Calculated properties

DFT-PBEsol run on monoclinic BaSI(010) in C2/m, #12, film 9.5 angstroms in thickness finished: E_vac − E_VBM = 4.39 eV
r2SCAN+SOC run on triclinic Y₅TeSe₅ in P1̄, #2, neutral Kr interstitial, supercell size: 33 atoms finished: mean density of states in a window of roughly ±0.4 eV centred on EF = 0.331 states/eV per atom
hybrid DFT (HSE06) run on tetragonal Cs₅AuBr₄(100) in I4/mmm, #139, film 10.2 angstroms in thickness finished: theoretical Eg = 3.22 eV
DFT-PBEsol run on tetragonal BaRuAs in P4/nmm, #129 finished: elastic tensor component C33 = 25.68 GPa, elastic tensor component C44 = 6.92 GPa, νH = 0.233
DFT (r2SCAN) run on VIr5 in Cmmm, (100) surface, 5.7 Å film finished: E_surf = 3.43 J/m2
hybrid DFT (HSE06) run on monoclinic Sr₃Au₂Pb₄ in C2/m, #12 finished: theoretical Eg = 0.00 eV
DFT-PBEsol run on tetragonal Zr₂Co₂Al(100) in P4/mbm, #127, film 3.4 angstroms in thickness finished: E_surf = 2.09 J/m2
DFT-PBEsol run on tetragonal MgTaRh₂(100) in I4/mmm, #139, film 8.4 angstroms in thickness finished: mean density of states in a window of roughly ±0.2 eV centred on EF = 0.829 states/eV per atom
vdW-DF3-opt1 run on Sr3Mg9Zn2 in Immm, neutral Mg-on-Zn antisite, 42-atom cell finished: mean density of states in a window of roughly ±0.4 eV centred on EF = 0.612 states/eV per atom
DD-r2SCANH run on triclinic Rb₄In₂S₅ in P1̄, #2, substitutional Zn on the In site (site 2 of 2), site fraction 1/8 finished: theoretical electronic gap between occupied and empty levels = 2.345 eV, net μ_spin per cell = 1 μ_B, maximum atom-resolved spin moment = 0.404 μ_B
MS-B86bl run on monoclinic InGa₂P₃(100) in C2/m, #12, film 6.0 angstroms in thickness finished: theoretical Eg = 0.77 eV
DFT (r2SCAN) run on tetragonal Sc₅Pt₄Ga in P4/mmm, #123, substitutional Al on the Ga site, site fraction 1/4 finished: substitution energy = 0.26 eV
DFT (LDA) run on tetragonal VNiGa in I4mm, #107 finished: mean density of states in a window of roughly ±0.4 eV centred on EF = 0.772 states/eV per atom
DFT-PBEsol run on hexagonal ScNi₅ in P6/mmm, #191, substitutional Mn on the Ni site (6-fold site), 3.33% Mn doping finished: a-axis lattice constant = 4.689 angstrom, c-axis lattice parameter = 3.911 angstrom, mean dopant–neighbour distance over the 6 closest atoms = 2.398 angstrom, lattice volume change on a per-atom basis = 0.654 %
EAM (force field) run on tetragonal TiNi₂Cu(110) in P4/mmm, #123, film 6.4 angstroms in thickness finished: E_surf = 1.61 J/m2
MS-PBEl run on cubic lithium iodide(110), film 6.3 angstroms in thickness finished: E_vac − E_VBM = 5.59 eV [expt.: LiI (Fm-3m): ionisation energy 7.3 eV (photoemission threshold)]
hybrid DFT (HSE06) run on Rh5Zn, (101) film, about 10 Å thick ({331} on the underlying cubic axes), with Co for the outermost Rh finished: theoretical Eg = 0.00 eV
DFT (r2SCAN) run on chalcopyrite CuBSe₂ in I4̄2d, #122, substitutional Te on the Cu site, site fraction 1/10 finished: substitution energy = 3.88 eV
DFT (r2SCAN) run on Ni4Cu3Al in I4/mmm finished: cell volume per atom = 11.0 Å^3/atom
DFT (LDA) run on chlorothiodithiazyl chloride (N₂S₃Cl₂), substitutional As on the S site (site 3 of 3) in a sheet, site fraction 1/15 finished: net μ_spin per cell = 1 μ_B, maximum atom-resolved spin moment = 0.185 μ_B
hybrid DFT (HSE06) run on monoclinic Ga₅Al₂As₅Sb₂ in Cm, #8 finished: theoretical largest spacing between adjacent energy levels near the Fermi level = 0.379 eV, theoretical electronic gap between occupied and empty levels = 0.379 eV
r2SCAN-L run on tetragonal Cd₃SnS₄ in P4/mmm, #123 finished: mean density of states in a window of roughly ±0.4 eV centred on EF = 0.101 states/eV per atom
DFT-PBEsol run on orthorhombic Pt₃Sb₂(110) in Ibam, #72, film 16.7 angstroms in thickness finished: E_surf = 1.52 J/m2
DFT (LDA) run on ScCoBN in P4/nmm, (100) surface, 6.6 Å film (remark: doubtful: it includes the strain energy of another functional's geometry) finished: E_surf = 2.80 J/m2
DFT (r2SCAN) run on BaMgAu in P-62m finished: mean density of states in a window of roughly ±0.4 eV centred on EF = 0.655 states/eV per atom
hybrid DFT (HSE06) run on tetragonal HgZnTe₂(110) in I4̄2d, #122, film 13.4 angstroms in thickness finished: theoretical minimum direct band gap = 1.590 eV
DFT-PBEsol run on tetragonal BaNiGa₃ in I4mm, #107 finished: mean density of states in a window of roughly ±0.2 eV centred on EF = 0.600 states/eV per atom, GH = 30.96 GPa, VRH Young's modulus = 80.47 GPa, elastic tensor component C11 = 107.9 GPa, elastic tensor component C12 = 30.21 GPa, elastic tensor component C13 = 56.69 GPa
r2SCAN+rVV10 run on triclinic magnesium metatitanate (MgTiO₃) in P1̄, #2 finished: hole eff. mass (directional harmonic avg.) = 2.814 m_e
DFT-PBEsol run on tetragonal In₂GaPSb₂(100) in I4̄m2, #119, film 8.7 angstroms in thickness finished: E_surf = 0.50 J/m2
DFT (r2SCAN) run on cubic Nb₃Cr in Fm3̄m, #225, neutral Cr-site vacancy, supercell of 32 atoms, under niobium-rich conditions finished: energy of formation = 3.06 eV
optPBE-vdW run on orthorhombic Sr₂MgBi₂(110) in Cmc2₁, #36, film 9.4 angstroms in thickness finished: electron affinity (EA) = 2.89 eV
DFT (r2SCAN) run on trigonal WAlN₂ in P3m1, #156, neutral W on the Al site (site 1 of 2), supercell size: 32 atoms, reference: pure elements (remark: doubtful) finished: energy of formation = 2.72 eV